First-principles data

BEEF-vdW on rescaled rev-vdW-DF2 geometries run on substitutional P at a lattice site 5.2 Å below the ferromagnetic Ni(100) surface (remark: the same calculation in rev-vdW-DF2 missed its lab check on pure metals) finished: formation energy of substitutional P on the Ni site relative to PH3(g) − 3/2 H2(g) and ferromagnetic Ni(s) = -1.05 eV
r2SCAN run on polar Pca2₁ HfO2 with cation-site fractions of 6.25% Ba and 6.25% Mo, zero stress, one Hf28Ba2Mo2O64 special quasirandom structure (SQS) finished: average clamped static dielectric constant = 31.1, clamped static relative permittivity along a (long axis) = 22.1, κ along b (static, fixed strain) = 34.1, εcc(0) at fixed strain, c being the polar axis = 37.2